reaction Ru(cymene)(chd)* + O* → Ru(cymene)* + cyclo[CH(O)CH2CH2CHCHCH]* on Ru(10-15) precovered with 5.9 O per nm², 1.69 nm² cell, chd: 1,3-cyclohexadiene, cymene: p-cymene
functional: r2SCAN+rVV10//rev-vdW-DF2
remark: the same calculation in rev-vdW-DF2 missed its lab check on clean surfaces' barriers; the layer rearranges into a higher form than its reference, and a lower one may exist; an adsorbate's ring lies on the surface, and has nearly left its metal; an adsorbed state may be short-lived; it may split as it lands; the barrier may be far too high, as the path may not begin at the reactant's lowest pose; the search may have missed a lower arrangement of the layer; a lower path, on which other bonds change too, may exist; an earlier saddle may be higher
activation energy relative to the separately adsorbed reactants: 2.64 eV

amorphous Ga-Zn-O with Ga:Zn = 5:1, O atom (neighbours Ga at 1.82 Å (which has 3 O), Ga at 1.91 Å (5 O), Zn at 1.97 Å (5 O); 2.67 Å from the defect) at an O vacancy with one H 2.5 Å away (charge 0; as H on metal; the missing O was bonded to 2 Ga and 1 Zn; the metals nearest to the vacant site are Ga at 1.7 Å, Ga at 1.8 Å, Zn at 2.4 Å, Ga at 2.9 Å and Ga at 3.1 Å)
functional: LAK on r2SCAN geometries
remark: not checked against measurements; a learned potential made the glass; this form is never the stable one in HSE06
¹⁷O Fermi contact term: -30.2 MHz
principal ¹⁷O hyperfine coupling constant of smallest magnitude: -18.0 MHz
principal value of A(¹⁷O) with the second-largest magnitude: -18.4 MHz
largest-magnitude principal component of the oxygen-17 hyperfine interaction: -54.2 MHz